TiNbAl6 (C2/m), (010) face, 5.7 Å thick layer / r2SCAN meta-GGA / work function: 4.4 eV